Computed values

Al1 La1 O12 Ti3 Zn3 in R-3 / r²SCAN / density ρ: 5.63 g/cc / formation energy ΔEcp relative to the most competing phases: 66 meV atom⁻¹ / cohesive energy: 5.85 eV atom⁻¹
Be1 Cs1 H5 Si1 in P21/c / r²SCAN / volume: 18.1 Å³/atom
Mn3FeAl4 intermetallic in P4/mmm / r²SCAN / lowest antisite pair formation energy: -0.24 eV
PtCr2O6 (platinum chromium oxide) in P42/mnm, (111) face / r²SCAN / surface energy: 1.50 J/m^2
Ba3Nb4O13 in P4/mmm, (001) surface / r²SCAN / surface energy: 0.00 J/m^2
Ca2 Hf1 O13 Si3 Y2 in P-1 / HSE / computed lowest direct bandgap: 6.70 eV
AgMgInSe3 (silver magnesium indium selenide) in Cm / r²SCAN / electronic part of the relative permittivity at the r²SCAN level: 6.38
ZnInAlO4 (zinc indium aluminum oxide) in Cmcm / HSE / computed lowest direct bandgap: 3.53 eV / density ρ: 5.59 g/cc / formation energy ΔEcp relative to the most competing phases: 94 meV atom⁻¹
Li2V7Si4S16 in Pm / r2SCAN+rVV10 / enthalpy of formation: -1.12 eV atom⁻¹
VGa3 in I4/mmm / r2SCAN+rVV10 / enthalpy of formation: -0.22 eV atom⁻¹
Sc6Se5 (scandium selenide) in C2/m / r²SCAN / shear modulus μ: 38 GPa / E: 98 GPa
F6 N2 O7 S3 in P1 / r2SCAN+rVV10 / self-trapping energy EST of a hole: 0.13 eV / depth of the in-gap state of the self-trapped hole: 0.64 eV
Sc3Ta2Pb2B8 (scandium tantalum lead boride) in Pmmm / r²SCAN / bulk modulus K: 128 GPa
HgSc2HfS6 (mercury scandium hafnium sulfide) in C2/m / HSE / computed energy gap: 2.33 eV
CaNi4In in F-43m / r²SCAN (remark: the magnetic order is undecided) / largest site-resolved magnetic moment: 0.20 μB / net magnetization: 0.09 T / absolute DOS spin polarization at EF: 17 % / energy of the lowest non-ferromagnetic order relative to the ferromagnetic state: 1 meV per magnetic atom
PbIn15O24 (lead indium oxide) in P-1 / HSE / volume: 13.2 Å³/atom
SnS in P213, no spin / r2SCAN+rVV10 / computed lowest direct bandgap: 1.89 eV [expt.: SnS (orthorhombic, Pnma): smallest direct gap = 1.3 eV (approximate)]
Ag1 Cl2 Cu1 Pt2 Sb4 Sr5 in P2/m / r2SCAN+rVV10 / density ρ: 6.38 g/cc / formation energy ΔEcp relative to the most competing phases: 26 meV atom⁻¹ / cohesive energy: 4.20 eV atom⁻¹ / density of states at the Fermi level: 0.35 per eV per atom
La2Ga2Te (lanthanum gallium telluride) in R-3m, (01-15) face / RPBE / RPBE ΔE_ads(*N): -1.01 eV
Ba1 Cs1 Si1 Te3 in C2/m / r²SCAN / density ρ: 4.09 g/cc / formation energy ΔEcp relative to the most competing phases: 12 meV atom⁻¹ / cohesive energy: 3.52 eV atom⁻¹
BaTaO3 (barium tantalum oxide) in Pm-3m / r2SCAN+rVV10 / density ρ: 8.95 g/cc / formation energy ΔEcp relative to the most competing phases: 30 meV atom⁻¹ / cohesive energy: 7.04 eV atom⁻¹ / density of states at the Fermi level: 0.23 per eV per atom
beryllium aluminium oxide (BeAl2O4) in R-3 / r²SCAN / density ρ: 2.93 g/cc / formation energy ΔEcp relative to the most competing phases: 47 meV atom⁻¹ / cohesive energy: 6.37 eV atom⁻¹ [expt.: BeAl2O4 (orthorhombic, Pnma): density = 3.76 g/cm³ (theoretical density)]
LaAgO2 (lanthanum silver oxide) in R-3m / r2SCAN, without spin-orbit coupling, averaged at 300 K, over all directions / average effective mass of holes: 3.68 m_e
N1 Nb1 O7 Rb4 Sr2 Zr1 in P1 / r2SCAN+rVV10 / computed energy gap: 3.15 eV
Zn2GeTe4 in I-42m, neutral Ge vacancy, Ge-rich / r2SCAN+rVV10 / formation enthalpy: 1.25 eV
rhombohedral PSN in R3, thallium at the lead position / the study of a defect (r2SCAN, against HSE06's band edges) / formation energy of the defect with the Fermi level at mid-gap, under growth conditions that favour it: -0.23 eV
B2 Be1 Si2 in P63mc / r²SCAN / enthalpy of formation: -0.01 eV atom⁻¹
Tl3Sb3O11 in R-3 / r²SCAN / enthalpy of formation: -1.18 eV atom⁻¹
CGGG garnet / GGA-PBEsol / shear modulus μ: 75 GPa / E: 191 GPa [expt.: shear modulus = 71 GPa (garnet, single crystal, average from measured elastic constants, Brillouin scattering), Young's modulus = 186 GPa (garnet, single crystal, average from measured elastic constants, Brillouin scattering)]
BaSrAg4Si2S8 in P222, S vacancy / the study of a defect in DD-RSH-CAM (with r2SCAN+rVV10's lattice and size correction) / donor level below the CBM (DD-RSH-CAM): 2.41 eV / depth of the deepest anion vacancy level from the nearest band edge (DD-RSH-CAM): 0.15 eV
InSbO2F4 in P21/c / r2SCAN+rVV10 / density ρ: 5.65 g/cc / formation energy ΔEcp relative to the most competing phases: 33 meV atom⁻¹ / cohesive energy: 4.12 eV atom⁻¹
Sc2Zr9MoN12 in C2/m / GGA-PBEsol / bulk modulus K: 265 GPa